First-principles data

We ran HSE06 + transition-state theory with a kT/h prefactor on threefold-coordinated Si atom bonded to two Si and one O, close to the interface of HfO2/SiO2 on Si(001) (0.5 Å into the Si from interface 4, the lower (001) face of Si against SiO2, total charge +1, reaction: Si-F → bare Si + F in a nearby bond) (remark: one path at one site in one model; not checked against measurements) and found that its log10 of the reverse rate per second (at 125 °C) is -1.8 and its log10 of the reverse rate per second (at 400 °C) is 4.5. When hexagonal SiC (4H, P6₃mc) with 3.0×10²¹ As atoms/cm³ occupying 6.25% of the Si positions (dopants: neutral and periodic, site: quasi-cubic, neighbors: 4 C, lattice: undoped r2SCAN, site symmetry: 3m, SOC: off) is calculated with TASK on r2SCAN geometries (remark: not checked against measurements; another form is close in energy, and other methods may prefer it), the EF − EC (undoped host with the same number of electrons in jellium) is 0.613 eV. When an O atom (bonded to 2 In and 2 Ga at 1.94 to 2.22 Å) in amorphous In-Ga-Zn oxide (In:Ga:Zn = 4:2:3) (defect-free, quenched sample 1) is calculated with HSE06 on r2SCAN geometries (remark: such values missed their lab check; a learned potential made the glass), the electric quadrupole coupling constant C_Q of the O-17 nucleus is 3.05 MHz. When C on Si's site next to interstitial Cu in diamond cubic Si (Fd-3m) (net spin 0 μB at charge +1 and 1 μB at charge 0) is calculated with HSE06 (remark: one charge is never the lowest (negative U); the pair isn't bound at some charges), the ΔQ in the one-dimensional configuration coordinate diagram (+1/0) is 0.45 amu^½ Å and the maximum displacement of any atom between the q = +1 and q = 0 geometries is 0.03 Å. We ran CCSD(T)//ωB97X-D3(BJ) on the gas-phase dissociative electron attachment e⁻ + Et2S → CH3CHSCH2CH3⁻ + H (parent molecule: diethyl sulfide) (remark: not checked against measurements) and found that its thermodynamic threshold (T = 0 K) is 3.41 eV. We ran r²SCAN on an O atom (neighbours Zn at 1.98 Å (which has 3 O), Zn at 1.99 Å (4 O), Zn at 2.01 Å (4 O), Zn at 2.07 Å (4 O); 2.41 Å from the defect) at an O vacancy holding two H (charge +1; as two H on metals; the missing O was bonded to 2 Ga and 1 Zn; nearest metals Ga at 1.7 Å, Zn at 1.8 Å, Ga at 2.9 Å, Zn at 3.5 Å and Zn at 3.5 Å) in amorphous GaZnO_x (Ga/Zn = 1/5) (remark: a learned potential made the glass; this form is never the stable one in HSE06) and found that its ¹⁷O isotropic hyperfine coupling constant is -33.7 MHz, its oxygen-17 principal hyperfine parameter A of smallest magnitude is -11.3 MHz, its intermediate-magnitude principal component of the oxygen-17 hyperfine interaction is -11.7 MHz and its principal ¹⁷O HFCC (largest in magnitude) is -78.1 MHz. We ran r²SCAN on a carbon–nitrogen defect pair (C_{Si}–N_{C}) in 4H-SiC (4H polytype, charge +1, on the Si site with 4 C at 1.88 to 1.89 Å and the C site with 4 Si at 1.88 to 1.90 Å, atom: C with 3 C at 1.53 Å, part of the defect) and found that its C Bader charge q (ground state) is 0.03 e. When orthorhombic CaPtGa (Pnma) (r2SCAN-relaxed structure, b < a < c) is calculated with PBEsol, the specific Sharvin conductance, (111) plane is 0.587 ×10¹⁵ S/m². When copper at the gallium position (Cu_{Ga}) in zinc-blende GaAs (minimum-energy configuration at every charge state) is calculated with HSE06, the CTL (0/-1) referenced to the valence band edge, cell volume changed hydrostatically by -1.5% is 0.157 eV, the CTL (0/-1) referenced to the valence band edge, cell volume changed hydrostatically by +1.5% is 0.158 eV, the ε(0/-1) − E_VBM at -2% (001) biaxial strain, lowest-energy orientation is 0.151 eV, the thermodynamic transition level (0/-1) relative to the valence band maximum, uniaxial stress along [110] giving -1% strain, energetically preferred orientation is 0.080 eV and the thermodynamic transition level (0/-1) relative to the valence band maximum, uniaxial stress along [110] giving +1% strain, energetically preferred orientation is 0.143 eV. When polar orthorhombic (Pca21) HfO2 (stress-free, single domain, axis 1 the long one and 3 along the polarization as counted from fluorite) is calculated with r2SCAN+rVV10 (remark: not checked against measurements), the e33 is -1.40 C/m2, the e31 is -1.56 C/m2, the e32 is -1.44 C/m2, the e15 is -0.23 C/m2 and the e24 is 0.64 C/m2. When the electron-induced heterolytic cleavage ScH2 → ScH⁺ + H⁻ in the gas phase is calculated with B2GP-PLYP-D3(BJ)//ωB97X-D3(BJ) (remark: not checked against measurements), the thermodynamic threshold (T = 0 K) is 8.47 eV. We ran r2SCAN+rVV10//rev-vdW-DF2 on AlH(CH3)2Cl* → Al(CH3)2Cl* + H* on Al/Rh-terminated RhAl(110) (remark: the same calculation in rev-vdW-DF2 missed its lab check; a bond is so stretched that an adsorbate may be little more than its pieces; the top lies below the separated reactants or products) and found that its forward activation barrier from the adsorbed reactant is 0.00 eV. We ran harmonic transition-state theory on rev-vdW-DF2 on Mo(acac)2* + H* → Mo(acac)* + Hacac* on Mo(321) (Hacac: acetylacetone (enol), acac: acetylacetonate) (remark: this method missed its lab check on barriers; a much lower path may exist; DFT didn't follow the whole path) and found that its lg(kf/s⁻¹) at 200 °C, site-normalised, unit coverages is -11.9, its lg(kf/s⁻¹) at 300 °C, site-normalised, unit coverages is -7.2, its lg(kf/s⁻¹) at 400 °C, site-normalised, unit coverages is -3.9 and its log10 of the reverse rate coefficient in s⁻¹ per surface site at 300 °C, for unit coverages of the reacting species is -2.6. When CdTiO3 crystallized in a perovskite lattice (stress-free, space group Pna21, pseudocubic axes a ≤ b ≤ c, single domain at 0 K and fixed strain) is calculated with LDA (remark: the same calculation in r2SCAN+rVV10 missed its lab check; the cell is polar, so this may be a frozen ferroelectric's response), the εa(0) is 176, the b-axis static dielectric constant is 176 and the static permittivity εc is 134. When the gas-phase dissociation Hacnac → CH3NHC(CH)CH3 + CH3CO (parent molecule: 4-methylamino-3-penten-2-one) is calculated with PBE0-D3(BJ)//ωB97X-D3(BJ) (remark: not checked against measurements), the energy required to break the bond at T = 0 K is 4.63 eV. We ran RPBE on r2SCAN geometries on aluminum at the nitrogen position (Al_{N}) in trigonal Ta2N (P-31m) (energetically preferred site among the inequivalent ones) (remark: not checked against measurements) and found that its E_sol(Al) vs. bulk Al and N2 is 6.47 eV. We ran HSE06 on a Ge dangling bond (backed by three Ge) near the interface of HfO2 on Ge(001) (0.7 Å into the Ge from interface 2, the lower (001) face of Ge against HfO2, total charge 0, reaction: Ge• + H2 → Ge-H + H) (remark: one path at one site in one model; the released atom ends up bonded, not free; an end point may not be fully relaxed; may include a change elsewhere in the stack; more than one step, with one saddle converged; not checked against measurements) and found that its ETS − E(DB⁰) − E(H2, gas) is 1.27 eV. We ran HSE06 on r2SCAN+rVV10 geometries on bilayer 3R-MoSe2 with stacking sequence AbA-BcB from bottom to top (with -4% biaxial strain applied, stacking notation starts at the bottom, capitals mark anions) (remark: not checked against measurements) and found that its VBM energy at K with the top-side vacuum level set to zero is -5.568 eV, its fraction of the VBM state localized on layer 1 from the bottom is 0.00 %, its fraction of the VBM state localized on layer 2 from the bottom is 100 %, its conduction band minimum at 0.56 of the way along Γ–K relative to the top vacuum level is -3.848 eV, its fraction of the CBM probability density in layer 1 from the bottom is 55 % and its fraction of the CBM probability density in layer 2 from the bottom is 45 %. We ran r2SCAN+rVV10 on the reaction O-H* + SiH2Cl2 → O-SiH2Cl* + HCl (first ligand exchange) on hydroxylated wurtzite ZnO(0001) with 5.6 bridging OH/nm² (1.08 nm² slab cell) (remark: the polar slab has an unscreened field; the saddle covers only part of the step) and found that its R(H-Cl) in the transition-state geometry, new bond is 2.23 Å, its R(Si-O) in the transition-state geometry, new bond is 1.66 Å, its TS bond length of the O–H bond that is cleaved is 0.98 Å, its TS bond length of the Si–Cl bond that is cleaved is 2.82 Å and its lower limit of the transition-state imaginary frequency is 110 1/cm. When a C atom (bonded to 2 H, C and In, and to Zn of the surface) of intact adsorbed InEt3 on bare, unpassivated amorphous InGaZnO4 (coverage 0.86 × 10¹⁴ cm⁻²) is calculated with HSE06 ΔSCF on r2SCAN+rVV10 geometries (remark: not checked against measurements; one small patch, and a learned potential made the glass; at best metastable, as a reacted form is lower), the core-level C 1s binding-energy shift (relative to C bonded to 2 H, C and In in gaseous InEt3) is 0.39 eV. When a pair of neutral Y and Os atoms in vacuum (zero of energy at infinitely separated atoms, lowest electronic state obtained) is calculated with scalar-relativistic Hartree-Fock (remark: not checked against measurements), the two-body interaction energy at 0.35 Å separation is 10012.2 eV, the two-body interaction energy at 0.4 Å separation is 6887.0 eV, the two-body interaction energy at 0.45 Å separation is 4840.3 eV, the two-body interaction energy at 0.5 Å separation is 3421.5 eV, the two-body interaction energy at 0.6 Å separation is 1812.6 eV and the two-body interaction energy at 0.7 Å separation is 1041.6 eV. When the reaction O-H* + WF6 → O-WF5* + HF at a full inhibitor layer of (dimethylamino)trimethylsilane (bound by SiMe3(NMe2) + H* → SiC3H9* + C2H7N; 2.8 per nm²) on amorphous SiO2 with 4.1 OH per nm² (1.45 nm² cell, gas at 10 Pa) is calculated with transition-state theory on rev-vdW-DF2//r2SCAN+rVV10 (remark: not checked against measurements; one patch of a glass that a learned potential made; the slab has a lower form; with estimated vibrations), the log10 of the rate constant from the adsorbed state in s⁻¹ at 400 °C is -3.6. We ran PBE0-D3(BJ) on the gas-phase reaction [GaMe2I]2 → 2 GaMe2I and found that its ΔH_diss(298 K) is 97.6 kJ mol⁻¹ and its reaction entropy ΔSr (298 K, 1 bar) is 183 J/(mol K). We ran rev-vdW-DF2 on an ordered monolayer of the carboxylic acid C13H26O2 (R-COOH → RCOO* + ½ H2, R = dodecyl) on bare Cu(111) (3.64 molecules per nm², 1 per cell) (remark: not checked against measurements) and found that its average reaction energy per adsorbate (uncoated surface and gas as reference, negative = favourable) is -1.52 eV, its reaction energy per unit area relative to the uncoated surface and gas-phase molecules (negative = favorable) is -5.5 eV/nm² and its work function of the surface without the monolayer is 5.07 eV.